First-principles data

Pnma NiGe(101) on I41/amd Sn(100) by r²SCAN+rVV10 → interfacial work of separation 1.89 J m⁻², shortest nearest-neighbour distance across the interface 2.58 Å, ΔΦ (film relative to the substrate) 0.66 eV
Sr(111) on ThO2(110) (fluorite structure) by r²SCAN+rVV10 (remark: this method failed a lab check: a work of adhesion's change between two substrates) → interfacial work of separation 1.04 J m⁻², work of adhesion (lesser of the work of separation and twice the metal surface energy) 0.86 J m⁻², θ_c 0 °
Pnma Ni2Si(100) on P63/mmc ZrNi3(10-11) by r²SCAN+rVV10 → interfacial work of separation 4.79 J m⁻², shortest nearest-neighbour distance across the interface 2.22 Å, ΔΦ (film relative to the substrate) 0.12 eV
C2/m TaAs2(10-1) on Cmc21 WP2(021) by r²SCAN+rVV10 → interfacial work of separation 1.04 J m⁻², shortest nearest-neighbour distance across the interface 2.26 Å, ΔΦ (film relative to the substrate) -0.40 eV
Fd-3m Ti2C(111) on Pm-3m LaPd3(111) by r²SCAN+rVV10 → interfacial work of separation 3.81 J m⁻², shortest nearest-neighbour distance across the interface 2.71 Å, ΔΦ (film relative to the substrate) 1.08 eV
P-3m1 BaMg2As2(0001) on C2/m As2Te3(201) by r²SCAN+rVV10 → interfacial work of separation 0.38 J m⁻², shortest nearest-neighbour distance across the interface 2.67 Å, interface dipole potential -0.39 eV
cubic TiW (111) [bcc (111)]/cubic calcium fluoride (111) interface by r²SCAN+rVV10 (remark: this method failed a lab check: work of separation) → interfacial work of separation 0.89 J m⁻²
tetragonal praseodymium oxytelluride (103)/trigonal BaMg2As2 (0001) interface by r²SCAN+rVV10 → interfacial work of separation 0.99 J m⁻², shortest nearest-neighbour distance across the interface 1.98 Å, interface dipole potential -0.29 eV
rhodium (001) on a calcium oxide (001) substrate by r²SCAN+rVV10 (remark: this method failed a lab check: a work of adhesion's change between two substrates) → interfacial work of separation 1.18 J m⁻², work of adhesion (lesser of the work of separation and twice the metal surface energy) 1.18 J m⁻², θ_c 128 °
tetragonal KAgO (110)/titanium dioxide (101) [I4_1/amd] interface by r²SCAN+rVV10 → interfacial work of separation 1.02 J m⁻², shortest nearest-neighbour distance across the interface 2.05 Å, interface dipole potential -4.16 eV
P-3m1 SiTe2(0001) on Fm-3m PmPo(100) by r²SCAN+rVV10 → interfacial work of separation 1.33 J m⁻², shortest nearest-neighbour distance across the interface 3.00 Å, ΔΦ (film relative to the substrate) 1.75 eV
cubic gallium arsenide (110)/tetragonal manganese(II) fluoride (100) interface by r²SCAN+rVV10 → interfacial work of separation 0.45 J m⁻², shortest nearest-neighbour distance across the interface 1.96 Å, interface dipole potential -0.17 eV
C2/c SrSiO3(10-1) on P-4m2 HgCdTe2(100) [zincblende (110)] by r²SCAN+rVV10 → interfacial work of separation 0.63 J m⁻², shortest nearest-neighbour distance across the interface 2.20 Å, interface dipole potential -0.33 eV
cubic ruthenium aluminide (111)/tetragonal SrCu2O2 (100) interface by r²SCAN+rVV10 (remark: this method failed a lab check: work of separation) → interfacial work of separation 2.39 J m⁻²
Sr(001) on SrMoO4(001) (scheelite structure) by r²SCAN+rVV10 (remark: this method failed its lab check) → interfacial work of separation 0.86 J m⁻², work of adhesion (lesser of the work of separation and twice the metal surface energy) 0.84 J m⁻², θ_c 0 °
I4/mcm Ta2Ni(110) on Cmc21 Si2N2O(010) by r²SCAN+rVV10 (remark: this method failed a lab check: work of separation) → interfacial work of separation 3.91 J m⁻²